Calculated properties

compound  space group  theory  result
FeMn3TmC  P6/mmm  GGA-PBE  length of lattice vector a 5.072 angstrom; cell parameter along the c axis 6.790 angstrom
CdAu3  Pm-3m  PET-OMat-S (machine-learned potential)  enthalpy of formation -0.1 eV per atom